Relaxed structures from a DFT study of N on O's site next to Y on Hf's site in HfZrO4 (Pc)

They can include metastable forms and reference structures, such as a clean host or a free molecule. Learned potentials proposed many of the starting structures, and made any amorphous part.

A periodic cell (Hf23NO95YZr24, charge +3, net moment 1 μB), relaxed in HSE06:
144
Lattice="-5.2703 -10.0914 5.0721 -5.2277 5.0457 -10.1443 5.2845 -5.0457 -10.1443" pbc="T T T"
Zr -0.09 -1.175 -17.746
O -1.346 -4.887 -16.473
O -1.363 0.188 -16.486
O -0.687 -2.177 -15.969
O -3.287 -2.873 -15.878
Hf 0.234 -3.828 -15.296
Hf -2.436 -6.216 -15.214
Hf -2.417 -1.165 -15.207
O -1.27 -4.677 -14.006
O -1.143 0.199 -13.962
O -3.802 -5.242 -13.91
O -3.782 -0.178 -13.947
O -4.476 -7.896 -13.425
O -1.766 -7.172 -13.361
O -4.532 -2.884 -13.406
O 0.715 -2.901 -13.43
O -1.93 -2.122 -13.366
Zr -0.207 -5.89 -12.833
Zr -2.739 -8.899 -12.694
Zr -5.383 -6.218 -12.67
Zr 2.495 -3.864 -12.671
Zr -2.82 -3.81 -12.657
Zr -0.134 -1.192 -12.685
Zr -2.746 1.169 -12.676
N 0.648 -7.642 -11.698
O -4.009 -10.242 -11.414
O -1.428 -9.931 -11.405
O -4.067 -5.184 -11.368
O 1.209 -5.197 -11.403
O -1.404 -5.048 -11.389
O 3.898 -4.833 -11.402
O -3.989 -0.187 -11.4
O -1.366 0.178 -11.408
O -3.208 -7.854 -10.926
O -5.925 -7.234 -10.866
O 1.937 -2.852 -10.856
O -5.959 -2.179 -10.866
O -0.723 -2.241 -10.893
O -3.343 2.197 -10.871
O -3.342 -2.857 -10.844
Hf -5.047 -8.92 -10.156
Hf -2.445 -11.293 -10.14
Hf 2.906 -6.084 -10.083
Hf -5.112 -3.838 -10.108
Hf 0.21 -3.835 -10.09
Hf -2.428 -1.166 -10.149
Hf -5.047 1.177 -10.126
Hf -2.607 -6.143 -10.049
Y 0.084 -9.044 -9.918
O -3.831 -10.286 -8.883
O 1.455 -5.203 -8.864
O -6.455 -4.885 -8.866
O -1.218 -4.875 -8.874
O 4.091 -4.839 -8.881
O -3.813 -0.181 -8.889
O -6.443 0.18 -8.876
O -1.179 0.19 -8.889
O -3.841 -5.188 -8.833
O -1.286 -10.084 -8.741
O -1.707 -7.389 -8.636
O -1.904 -12.368 -8.356
O -4.426 -7.854 -8.423
O -7.152 -7.248 -8.352
O 3.389 -7.222 -8.39
O -4.546 -2.876 -8.282
O 0.722 -2.853 -8.332
O -7.15 -2.207 -8.325
O -1.915 -2.16 -8.335
O -4.519 2.184 -8.341
O 0.838 -7.853 -8.231
Zr -2.759 -8.958 -7.613
Zr 2.514 -8.894 -7.564
Zr -5.421 -6.274 -7.619
Zr -0.131 -6.218 -7.587
Zr -8.039 -3.886 -7.628
Zr -2.757 -3.811 -7.556
Zr 2.498 -3.835 -7.569
Zr -5.399 -1.175 -7.596
Zr -0.135 -1.154 -7.607
Zr -2.748 1.179 -7.635
Zr -0.138 -11.356 -7.524
O -4.036 -5.266 -6.364
O -3.995 -0.186 -6.358
O -4.019 -10.279 -6.341
O 1.242 -10.288 -6.293
O -1.393 -9.914 -6.286
O -9.276 -5.25 -6.334
O 1.234 -5.23 -6.325
O -6.649 -4.869 -6.337
O -1.414 -4.885 -6.324
O -1.379 0.2 -6.34
O -3.343 -7.895 -5.863
O -0.739 -7.266 -5.848
O -5.976 -7.248 -5.824
O -8.573 -2.856 -5.801
O 1.918 -2.854 -5.789
O -0.734 -2.213 -5.837
O -3.34 2.196 -5.833
O -0.708 -12.286 -5.748
O -3.373 -2.882 -5.72
O -5.937 -2.173 -5.712
Hf -5.132 -3.965 -5.195
Hf 0.233 -13.956 -5.071
Hf -5.064 -8.914 -5.074
Hf 0.177 -8.937 -5.076
Hf -2.452 -6.261 -5.083
Hf -7.701 -6.248 -5.057
Hf 0.206 -3.86 -5.079
Hf -2.422 -1.181 -5.099
Hf -2.45 -11.256 -5.039
O -3.808 -5.112 -3.864
O -3.828 -10.245 -3.802
O -1.198 -9.895 -3.78
O -9.065 -5.226 -3.809
O -1.135 -4.92 -3.825
O -6.408 -4.825 -3.797
O -3.878 -0.203 -3.847
O -1.221 0.123 -3.809
O -4.522 -7.857 -3.302
O -7.155 -7.212 -3.272
O -1.926 -7.195 -3.258
O 0.696 -2.883 -3.265
O -1.934 -2.239 -3.31
O -1.921 -12.254 -3.237
O -4.475 -2.829 -2.839
Zr -2.567 -4.024 -2.618
Zr -2.78 -8.893 -2.513
Zr -0.104 -6.253 -2.513
Zr -5.382 -6.209 -2.49
Zr -0.159 -1.202 -2.532
O -4.044 -10.276 -1.262
O -3.912 -5.248 -1.297
O -1.425 -9.899 -1.244
O -1.351 -4.862 -1.248
O -3.47 -2.716 -0.913
O -3.353 -7.924 -0.687
O -5.957 -7.215 -0.709
O -0.818 -2.223 -0.747
Hf -2.456 -11.259 -0.003
Hf -5.097 -8.929 0.011
Hf -2.469 -6.229 0.022
O -3.852 -10.302 1.259
O -3.824 -5.284 1.349
O -4.579 -7.969 1.838

A periodic cell (Hf23NO95YZr24, charge +2), relaxed in HSE06:
144
Lattice="-5.2703 -10.0914 5.0721 -5.2277 5.0457 -10.1443 5.2845 -5.0457 -10.1443" pbc="T T T"
Zr -0.112 -1.18 -17.762
O -1.433 -4.945 -16.512
O -1.36 0.263 -16.48
O -0.701 -2.066 -16.022
Y 0.114 -3.903 -15.282
Hf -2.419 -6.247 -15.186
Hf -2.379 -1.147 -15.243
O -3.794 -0.195 -13.955
O -3.798 -5.223 -13.939
O -1.217 -4.937 -13.869
O -1.23 0.246 -13.949
O -1.628 -2.271 -13.502
O -4.519 -7.907 -13.411
O -1.891 -7.27 -13.411
O -4.435 -2.831 -13.404
Zr -2.761 -8.921 -12.685
Zr -0.157 -6.288 -12.656
Zr -5.365 -6.218 -12.667
Zr 2.623 -4.268 -12.696
Zr -2.724 -3.874 -12.675
Zr -2.779 1.204 -12.687
N 1.549 -2.46 -12.569
Zr -0.2 -1.002 -12.605
O -4.001 -10.262 -11.417
O -1.387 -9.887 -11.398
O -3.991 -5.227 -11.406
O 1.256 -5.233 -11.391
O -1.382 -4.881 -11.367
O -3.994 -0.185 -11.413
O -1.381 0.204 -11.389
O 3.925 -4.936 -11.341
O 1.914 -2.714 -11.206
O -3.339 -7.907 -10.864
O -5.953 -7.203 -10.866
O -3.297 -2.855 -10.871
O -5.947 -2.195 -10.874
O -0.677 -2.21 -10.912
O -3.34 2.21 -10.898
O -0.701 -7.255 -10.841
Hf -2.504 -11.218 -10.211
Hf -5.079 -8.889 -10.157
Hf 0.182 -8.953 -10.112
Hf 2.832 -6.293 -10.089
Hf -2.446 -6.244 -10.128
Hf -5.048 -3.87 -10.145
Hf 0.12 -3.921 -10.122
Hf -2.425 -1.19 -10.111
Hf -5.041 1.148 -10.129
O -3.887 -10.281 -8.886
O -3.806 -5.236 -8.871
O 1.436 -5.217 -8.891
O -6.432 -4.856 -8.881
O -1.181 -4.882 -8.862
O 4.062 -4.862 -8.869
O -3.791 -0.177 -8.897
O -6.43 0.167 -8.876
O -1.15 0.159 -8.87
O -1.216 -10.057 -8.848
O 0.784 -2.811 -8.485
O -4.55 -7.918 -8.328
O 0.699 -7.949 -8.316
O -1.903 -7.255 -8.334
O -7.184 -7.2 -8.335
O 3.339 -7.236 -8.336
O -4.525 -2.873 -8.342
O -7.194 -2.195 -8.342
O -1.877 -2.205 -8.344
O -4.534 2.167 -8.33
O -2.459 -12.321 -8.159
Zr -2.798 -8.896 -7.589
Zr 2.491 -8.924 -7.603
Zr -5.408 -6.216 -7.606
Zr -0.131 -6.25 -7.59
Zr -8.036 -3.868 -7.598
Zr -2.776 -3.874 -7.593
Zr 2.498 -3.848 -7.619
Zr -5.397 -1.21 -7.6
Zr -0.107 -1.179 -7.604
Zr -2.765 1.174 -7.583
Zr -0.081 -11.235 -7.508
O 1.256 -5.228 -6.356
O -3.951 -0.283 -6.393
O 1.218 -10.255 -6.307
O -4.019 -10.206 -6.273
O -1.381 -9.862 -6.313
O -9.278 -5.225 -6.322
O -4.031 -5.236 -6.329
O -6.668 -4.854 -6.333
O -1.383 -4.868 -6.342
O -1.364 0.189 -6.329
O -0.754 -12.281 -5.793
O -3.321 -7.874 -5.783
O 1.95 -7.899 -5.792
O -5.965 -7.223 -5.79
O -0.682 -7.203 -5.773
O -3.322 -2.907 -5.769
O -8.63 -2.833 -5.818
O 1.897 -2.829 -5.844
O -5.96 -2.206 -5.78
O -0.716 -2.214 -5.826
O -3.312 2.213 -5.796
Hf 0.189 -13.956 -5.052
Hf -7.697 -6.225 -5.064
Hf -2.44 -6.195 -5.059
Hf -5.078 -3.89 -5.057
Hf 0.191 -3.895 -5.099
Hf -2.441 -1.214 -5.124
Hf -2.398 -11.14 -5.021
Hf -5.058 -8.854 -5.008
Hf 0.22 -8.858 -5.039
O -3.785 -10.22 -3.768
O -1.173 -9.883 -3.796
O -9.078 -5.217 -3.814
O -3.823 -5.238 -3.786
O -6.453 -4.881 -3.796
O -1.198 -4.834 -3.806
O -3.86 -0.232 -3.809
O -1.155 0.124 -3.824
O -1.905 -12.262 -3.316
O -7.165 -7.236 -3.264
O -1.89 -7.216 -3.268
O 0.707 -2.882 -3.306
O -4.541 -7.893 -3.219
O -4.557 -2.897 -3.246
O -1.948 -2.128 -3.208
Zr -2.759 -8.871 -2.489
Zr -5.417 -6.217 -2.504
Zr -0.147 -6.205 -2.532
Zr -2.783 -3.86 -2.52
Zr -0.09 -1.245 -2.502
O -4.024 -10.272 -1.252
O -1.397 -9.896 -1.26
O -1.402 -4.867 -1.262
O -4.041 -5.238 -1.237
O -3.36 -7.895 -0.693
O -3.375 -2.884 -0.692
O -0.722 -2.23 -0.711
O -6.016 -7.213 -0.647
Hf -2.461 -11.25 0
Hf -5.083 -8.908 -0.013
Hf -2.445 -6.214 0.009
O -3.833 -10.249 1.275
O -3.835 -5.24 1.293
O -4.716 -7.913 1.841

A periodic cell (Hf23NO95YZr24, charge +3, net moment 1 μB), relaxed in DD-r2SCAN (20.5% exact exchange):
144
Lattice="-5.2573 -10.0683 5.0593 -5.2122 5.0342 -10.1186 5.2723 -5.0342 -10.1186" pbc="T T T"
Zr -0.089 -1.172 -17.698
O -1.332 -4.875 -16.425
O -1.35 0.189 -16.44
O -0.681 -2.171 -15.914
O -3.271 -2.873 -15.816
Hf 0.235 -3.823 -15.254
Hf -2.429 -6.203 -15.171
Hf -2.408 -1.163 -15.163
O -1.271 -4.666 -13.969
O -3.795 -5.24 -13.873
O -3.776 -0.187 -13.91
O -1.145 0.203 -13.924
O -4.474 -7.892 -13.377
O -4.528 -2.891 -13.356
O 0.705 -2.909 -13.381
O -1.769 -7.15 -13.313
O -1.93 -2.11 -13.317
Zr -0.204 -5.878 -12.803
Zr -2.731 -8.884 -12.659
Zr -5.367 -6.205 -12.634
Zr 2.493 -3.86 -12.636
Zr -2.81 -3.804 -12.62
Zr -0.13 -1.191 -12.648
Zr -2.736 1.163 -12.639
N 0.643 -7.634 -11.672
O -3.991 -10.226 -11.379
O -1.419 -9.909 -11.372
O 1.215 -5.196 -11.372
O -1.389 -5.032 -11.353
O 3.896 -4.824 -11.369
O -3.97 -0.192 -11.366
O -1.353 0.179 -11.374
O -4.048 -5.177 -11.336
O -3.2 -7.843 -10.884
O -5.905 -7.215 -10.821
O -3.328 -2.857 -10.798
O 1.935 -2.855 -10.811
O -5.938 -2.172 -10.819
O -0.717 -2.234 -10.848
O -3.33 2.187 -10.826
Hf -2.438 -11.268 -10.11
Hf -5.032 -8.903 -10.126
Hf 2.895 -6.073 -10.059
Hf -5.098 -3.833 -10.077
Hf 0.208 -3.835 -10.064
Hf -2.42 -1.163 -10.118
Hf -5.033 1.17 -10.096
Hf -2.598 -6.128 -10.025
Y 0.079 -9.017 -9.886
O -3.827 -10.271 -8.858
O 4.07 -4.823 -8.859
O -3.81 -0.191 -8.865
O -6.432 0.184 -8.851
O -1.181 0.193 -8.865
O -3.835 -5.188 -8.809
O 1.442 -5.205 -8.842
O -6.442 -4.869 -8.842
O -1.224 -4.858 -8.848
O -1.289 -10.059 -8.717
O -1.698 -7.37 -8.613
O -4.418 -7.848 -8.387
O 3.371 -7.199 -8.359
O -1.906 -12.331 -8.32
O -7.14 -7.223 -8.316
O 0.71 -2.864 -8.297
O -7.137 -2.193 -8.286
O -1.917 -2.145 -8.298
O -4.516 2.165 -8.304
O 0.83 -7.849 -8.186
O -4.542 -2.885 -8.243
Zr -2.75 -8.941 -7.588
Zr -5.404 -6.258 -7.593
Zr -0.13 -6.202 -7.562
Zr -8.015 -3.882 -7.603
Zr -5.381 -1.174 -7.573
Zr -0.131 -1.154 -7.584
Zr -2.738 1.173 -7.611
Zr -0.135 -11.33 -7.502
Zr 2.512 -8.878 -7.538
Zr -2.748 -3.807 -7.533
Zr 2.492 -3.832 -7.549
O -4 -10.263 -6.32
O 1.247 -10.27 -6.272
O -1.382 -9.892 -6.266
O -4.016 -5.257 -6.339
O -9.244 -5.244 -6.312
O 1.24 -5.225 -6.304
O -6.623 -4.855 -6.315
O -1.401 -4.873 -6.303
O -3.975 -0.191 -6.338
O -1.367 0.2 -6.32
O -3.331 -7.882 -5.832
O -5.956 -7.23 -5.792
O -0.735 -7.249 -5.816
O -8.547 -2.857 -5.768
O 1.918 -2.855 -5.76
O -0.726 -2.207 -5.806
O -3.327 2.183 -5.802
O -0.704 -12.257 -5.717
O -3.358 -2.882 -5.687
O -5.915 -2.164 -5.674
Hf -5.114 -3.954 -5.17
Hf 0.23 -13.929 -5.054
Hf -5.051 -8.898 -5.057
Hf 0.177 -8.92 -5.058
Hf -2.446 -6.246 -5.064
Hf 0.207 -3.856 -5.063
Hf -2.415 -1.178 -5.082
Hf -2.444 -11.233 -5.023
Hf -7.68 -6.233 -5.04
O -3.824 -10.233 -3.792
O -1.202 -9.868 -3.769
O -9.05 -5.225 -3.798
O -3.805 -5.111 -3.846
O -1.137 -4.906 -3.815
O -6.397 -4.809 -3.785
O -3.869 -0.207 -3.84
O -1.223 0.129 -3.798
O -4.518 -7.853 -3.279
O -1.934 -2.223 -3.287
O -1.927 -12.217 -3.214
O -7.143 -7.186 -3.25
O -1.929 -7.17 -3.234
O 0.688 -2.89 -3.243
O -4.465 -2.828 -2.84
Zr -2.561 -4.013 -2.606
Zr -2.771 -8.877 -2.503
Zr -5.367 -6.195 -2.479
Zr -0.103 -6.24 -2.502
Zr -0.157 -1.2 -2.524
O -4.025 -10.258 -1.254
O -3.899 -5.237 -1.286
O -1.413 -9.875 -1.236
O -1.342 -4.85 -1.24
O -3.464 -2.714 -0.907
O -3.341 -7.911 -0.668
O -5.939 -7.198 -0.69
O -0.816 -2.22 -0.731
Hf -2.451 -11.235 0.001
Hf -5.083 -8.912 0.015
Hf -2.465 -6.214 0.028
O -3.849 -10.288 1.257
O -3.821 -5.281 1.348
O -4.576 -7.964 1.849

A periodic cell (Hf23NO95YZr24, charge +2), relaxed in DD-r2SCAN (20.5% exact exchange):
144
Lattice="-5.2573 -10.0683 5.0593 -5.2122 5.0342 -10.1186 5.2723 -5.0342 -10.1186" pbc="T T T"
Zr -0.111 -1.175 -17.722
O -1.426 -4.933 -16.472
O -1.348 0.267 -16.442
O -0.695 -2.054 -15.976
Hf -2.413 -6.231 -15.15
Y 0.114 -3.888 -15.239
Hf -2.374 -1.144 -15.209
O -3.795 -5.219 -13.908
O -3.789 -0.204 -13.923
O -1.232 0.249 -13.919
O -1.219 -4.924 -13.838
O -1.626 -2.264 -13.467
O -4.516 -7.902 -13.368
O -1.895 -7.245 -13.366
O -4.432 -2.837 -13.363
Zr -2.752 -8.904 -12.654
Zr 2.624 -4.257 -12.668
Zr -2.77 1.199 -12.655
Zr -0.155 -6.274 -12.625
Zr -5.35 -6.203 -12.637
Zr -2.716 -3.868 -12.644
Zr -0.196 -0.998 -12.578
N 1.552 -2.452 -12.535
O -3.984 -10.243 -11.39
O -1.375 -9.862 -11.369
O -3.973 -5.219 -11.378
O 1.262 -5.225 -11.363
O -3.974 -0.19 -11.383
O -1.37 0.209 -11.361
O -1.371 -4.868 -11.341
O 3.925 -4.921 -11.317
O 1.908 -2.712 -11.168
O -0.674 -2.202 -10.879
O -3.329 2.2 -10.857
O -3.325 -7.894 -10.824
O -5.933 -7.183 -10.825
O -0.695 -7.235 -10.8
O -3.285 -2.853 -10.833
O -5.927 -2.186 -10.835
Hf -2.494 -11.192 -10.184
Hf -5.065 -8.872 -10.133
Hf 0.181 -8.936 -10.089
Hf 2.824 -6.276 -10.067
Hf -2.44 -6.227 -10.105
Hf -5.035 -3.864 -10.119
Hf 0.122 -3.913 -10.101
Hf -2.42 -1.185 -10.088
Hf -5.029 1.142 -10.104
O -3.881 -10.265 -8.868
O -3.804 -5.232 -8.853
O 1.424 -5.213 -8.873
O -6.423 -4.838 -8.862
O 4.042 -4.843 -8.854
O -3.791 -0.187 -8.876
O -6.423 0.175 -8.858
O -1.157 0.166 -8.852
O -1.221 -10.021 -8.828
O -1.185 -4.862 -8.845
O 0.776 -2.813 -8.459
O -4.547 -7.913 -8.297
O 0.686 -7.944 -8.286
O -7.173 -7.175 -8.304
O -1.907 -7.224 -8.303
O 3.318 -7.208 -8.306
O -4.521 -2.878 -8.311
O -7.181 -2.179 -8.313
O -1.879 -2.189 -8.315
O -4.531 2.149 -8.296
O -2.435 -12.279 -8.127
Zr -2.788 -8.877 -7.572
Zr 2.483 -8.907 -7.587
Zr -5.393 -6.201 -7.588
Zr -0.131 -6.234 -7.574
Zr -8.013 -3.861 -7.582
Zr -2.767 -3.867 -7.576
Zr 2.491 -3.841 -7.602
Zr -5.383 -1.206 -7.582
Zr -0.107 -1.174 -7.586
Zr -2.758 1.169 -7.565
Zr -0.088 -11.214 -7.495
O -3.934 -0.287 -6.375
O -4.003 -10.185 -6.259
O 1.216 -10.239 -6.294
O -1.374 -9.839 -6.297
O -9.245 -5.219 -6.307
O -4.012 -5.229 -6.315
O 1.259 -5.22 -6.341
O -1.372 -4.855 -6.327
O -6.642 -4.84 -6.318
O -1.353 0.191 -6.315
O -0.753 -12.252 -5.766
O -3.311 -7.86 -5.756
O 1.947 -7.886 -5.767
O -5.946 -7.202 -5.763
O -8.605 -2.832 -5.792
O 1.894 -2.827 -5.817
O -5.942 -2.198 -5.754
O -0.712 -2.208 -5.801
O -3.294 2.202 -5.764
O -0.679 -7.184 -5.748
O -3.309 -2.907 -5.741
Hf -7.678 -6.209 -5.053
Hf 0.189 -3.889 -5.086
Hf -2.435 -1.211 -5.112
Hf 0.187 -13.927 -5.041
Hf -2.396 -11.114 -5.009
Hf -5.047 -8.836 -4.998
Hf 0.216 -8.843 -5.03
Hf -2.435 -6.18 -5.048
Hf -5.066 -3.884 -5.047
O -3.785 -10.204 -3.762
O -1.179 -9.852 -3.79
O -9.063 -5.213 -3.808
O -3.822 -5.235 -3.781
O -6.445 -4.863 -3.791
O -1.203 -4.817 -3.8
O -3.854 -0.236 -3.8
O -1.154 0.123 -3.824
O -1.91 -12.223 -3.297
O 0.695 -2.89 -3.288
O -4.54 -7.888 -3.2
O -7.157 -7.208 -3.244
O -1.896 -7.188 -3.25
O -4.553 -2.902 -3.229
O -1.952 -2.112 -3.187
Zr -2.752 -8.853 -2.484
Zr -5.402 -6.201 -2.5
Zr -0.147 -6.191 -2.527
Zr -2.776 -3.854 -2.516
Zr -0.087 -1.242 -2.497
O -1.387 -9.872 -1.257
O -1.391 -4.851 -1.26
O -4.007 -10.253 -1.249
O -4.022 -5.23 -1.236
O -3.347 -7.883 -0.678
O -3.364 -2.882 -0.678
O -0.717 -2.22 -0.694
O -5.994 -7.192 -0.63
Hf -2.456 -11.224 -0.001
Hf -5.071 -8.89 -0.014
Hf -2.441 -6.198 0.007
O -3.83 -10.236 1.268
O -3.837 -5.239 1.284
O -4.71 -7.911 1.848

A periodic cell (Hf23NO95YZr24, charge +3, net moment 1 μB), relaxed in r2SCAN:
144
Lattice="-5.2808 -10.1022 5.078 -5.2348 5.0511 -10.1561 5.2962 -5.0511 -10.1561" pbc="T T T"
Zr -0.087 -1.176 -17.766
O -1.34 -4.892 -16.484
O -1.359 0.19 -16.498
O -0.683 -2.181 -15.971
O -3.285 -2.88 -15.872
Hf 0.239 -3.836 -15.312
Hf -2.435 -6.224 -15.23
Hf -2.418 -1.167 -15.222
O -1.274 -4.675 -14.023
O -3.788 -0.19 -13.961
O -1.145 0.207 -13.976
O -3.808 -5.261 -13.924
O -4.498 -7.922 -13.425
O -1.782 -7.172 -13.364
O -4.551 -2.902 -13.407
O 0.706 -2.921 -13.432
O -1.941 -2.114 -13.366
Zr -0.201 -5.899 -12.852
Zr -2.742 -8.911 -12.707
Zr -5.389 -6.227 -12.683
Zr 2.506 -3.875 -12.687
Zr -2.82 -3.817 -12.67
Zr -0.128 -1.196 -12.698
Zr -2.746 1.166 -12.689
N 0.639 -7.656 -11.711
O -4.012 -10.261 -11.418
O -1.428 -9.943 -11.412
O -4.068 -5.194 -11.376
O 1.222 -5.211 -11.41
O -1.394 -5.046 -11.395
O 3.915 -4.835 -11.409
O -3.99 -0.193 -11.405
O -1.361 0.181 -11.413
O -3.214 -7.866 -10.921
O -5.931 -7.242 -10.858
O -5.963 -2.182 -10.859
O -0.719 -2.243 -10.886
O -3.345 2.197 -10.864
O -3.341 -2.865 -10.836
O 1.946 -2.861 -10.849
Hf -2.448 -11.305 -10.15
Hf -5.053 -8.933 -10.166
Hf -2.43 -1.167 -10.159
Hf -2.604 -6.146 -10.065
Hf 2.912 -6.088 -10.099
Hf -5.118 -3.847 -10.118
Hf 0.212 -3.847 -10.104
Hf -5.054 1.174 -10.136
Y 0.088 -9.054 -9.928
O -3.838 -10.31 -8.891
O 1.453 -5.226 -8.873
O -6.465 -4.884 -8.875
O -1.223 -4.87 -8.882
O 4.093 -4.836 -8.891
O -3.822 -0.194 -8.898
O -6.455 0.186 -8.884
O -1.181 0.196 -8.899
O -3.847 -5.209 -8.842
O -1.29 -10.092 -8.748
O -1.717 -7.389 -8.639
O -1.918 -12.37 -8.351
O -4.448 -7.882 -8.413
O 3.381 -7.221 -8.39
O -7.178 -7.244 -8.346
O -4.566 -2.897 -8.277
O 0.71 -2.876 -8.328
O -7.172 -2.199 -8.317
O -1.93 -2.149 -8.329
O -4.541 2.17 -8.335
O 0.826 -7.88 -8.213
Zr -2.762 -8.97 -7.619
Zr 2.525 -8.907 -7.568
Zr -5.428 -6.281 -7.624
Zr -0.131 -6.222 -7.592
Zr -8.049 -3.894 -7.635
Zr -2.759 -3.819 -7.564
Zr 2.504 -3.845 -7.579
Zr -5.403 -1.178 -7.604
Zr -0.131 -1.157 -7.616
Zr -2.75 1.177 -7.642
Zr -0.134 -11.37 -7.529
O -4.037 -5.277 -6.362
O -3.995 -0.193 -6.359
O -4.022 -10.298 -6.34
O 1.25 -10.304 -6.293
O -1.391 -9.924 -6.285
O -9.286 -5.263 -6.333
O 1.242 -5.243 -6.323
O -6.656 -4.87 -6.335
O -1.411 -4.89 -6.324
O -1.376 0.202 -6.341
O -3.345 -7.908 -5.849
O -5.982 -7.257 -5.811
O -0.736 -7.273 -5.832
O -8.585 -2.863 -5.788
O 1.927 -2.862 -5.778
O -0.729 -2.217 -5.825
O -3.342 2.193 -5.821
O -0.705 -12.299 -5.734
O -3.373 -2.89 -5.708
O -5.941 -2.175 -5.694
Hf -5.136 -3.97 -5.191
Hf 0.235 -13.976 -5.076
Hf 0.18 -8.95 -5.08
Hf -5.072 -8.929 -5.079
Hf -7.712 -6.254 -5.061
Hf -2.455 -6.267 -5.085
Hf 0.209 -3.868 -5.084
Hf -2.425 -1.184 -5.104
Hf -2.454 -11.27 -5.044
O -3.82 -5.132 -3.862
O -3.881 -0.21 -3.854
O -3.837 -10.269 -3.805
O -1.202 -9.898 -3.782
O -9.085 -5.244 -3.811
O -1.138 -4.92 -3.831
O -6.421 -4.822 -3.797
O -1.224 0.131 -3.813
O -4.544 -7.883 -3.29
O -7.18 -7.209 -3.263
O 0.686 -2.902 -3.256
O -1.947 -2.226 -3.298
O -1.939 -12.256 -3.226
O -1.943 -7.19 -3.246
O -4.49 -2.846 -2.857
Zr -2.573 -4.027 -2.619
Zr -2.782 -8.907 -2.515
Zr -0.103 -6.26 -2.515
Zr -5.39 -6.216 -2.491
Zr -0.156 -1.204 -2.535
O -4.046 -10.294 -1.256
O -3.916 -5.261 -1.289
O -1.423 -9.908 -1.237
O -1.35 -4.865 -1.242
O -3.47 -2.721 -0.906
O -3.355 -7.937 -0.666
O -5.964 -7.224 -0.689
O -0.818 -2.227 -0.729
Hf -2.46 -11.272 -0.002
Hf -5.105 -8.943 0.012
Hf -2.473 -6.235 0.024
O -3.861 -10.326 1.262
O -3.831 -5.302 1.353
O -4.601 -7.994 1.855
